First-principles data

Formula & Case & Functional & Remark & Peak energy of the O K-edge absorption (5th of 5 peaks) [eV] \\
\hline
amorphous In-Ga oxide (In:Ga = 1:5) & O atom (neighbours Ga at 1.84 Å (which has 4 O), Ga at 1.88 Å (5 O), Ga at 2.07 Å (5 O)), defect-free, quenched sample 1, 1 eV broadening, energy scale calibrated to ZnO's measured peak & LAK with a full core hole on r2SCAN geometries & such values missed their lab check; a learned potential made the glass & 544.8 \\